DFT results

Task: estimate the HSE06 ΔSCF on r2SCAN+rVV10 geometries result for a Hf atom (in C9H24HfN3; bonded to 3 N, and to 3 O of the surface) of the adsorbed product of the step Hf(NEtMe)4 → Hf(NEtMe)3* + NEtMe* on bare monoclinic HfO2(-111) (coverage 0.76 per nm²) (remark: its lab check passed, but had no case like this; its calibration, in a metal, may not carry over; the product may have lower forms; less sure for a transition metal in a compound).
Answer: core-level Hf 4f7/2 binding energy (from the vacuum level of the adsorbate-free surface, calibrated to one measured line) 21.17 eV